Simulation summary

DFT (r2SCAN) predicts that Al on In's site next to Mg on In's site in bixbyite In2O3 [Ia-3] (remark: the host may rearrange around Al_In–Mg_In(+1)) has a donor level (1+/0) above Ev of -0.06 eV.